Simulation summary

Compound & Symmetry & Case & experiment & Method & Remark & Result \\
\hline
Ta$_3$SBr$_7$ & Cm & +1.5% strain applied along the [010] axis & - & HSE06+D3(BJ) & - & calculated VBM–CBM gap 1.6 eV \\
Ti2NbAl9 & C2/m & - & - & TPSS & - & mean density of states in a window of roughly ±0.4 eV centred on E$_F$ 0.353 states/eV per atom \\
MnMg$_6$As$_2$ & P$\bar{6}$2m & P$\bar{6}$2m chemical order, 42% hetero-pairs & - & PBEsol+DMFT & not the ground state & largest paramagnetic-state d-shell local moment at long times 2.988 Bohr magnetons; maximum instantaneous local moment of a d shell 3.172 Bohr magnetons \\
AgGaS$_2$ (silver gallium sulfide) & P3m1 & +1.5% strain applied along the [11$\bar{2}$0] axis & unstrained AgGaS2 (I-42d): band gap 2.73 eV (direct) & LDA & - & calculated minimum vertical band gap 0.848 eV \\
LaZnAl2Sn & I4mm & - & - & vdW-DF-C09 & - & mean atomic volume 22 A^3/atom \\
Ir$_6$FeHf & Fm$\bar{3}$m & in the HfTaIr$_6$ lattice & - & GGA-PBEsol & - & net magnetic moment μ 0.4 Bohr magnetons per atom \\
Y$_2$Ti$_6$N & P$\bar{3}$m1 & - & - & LDA & doubtful: it includes the strain energy of another functional's geometry & E$_f$ -0.4 eV per atom \\
Al$_6$Co & R$\bar{3}$m & - & - & EAM (force field) & - & elastic stiffness coefficient c$_{44}$ 29.63 GPa; VRH Poisson's ratio 0.314; longitudinal sound speed in the polycrystalline material 5.968 km s⁻¹; polycrystalline shear wave velocity 3.107 km s⁻¹; Θ$_D$ (elastic) 412.5 K \\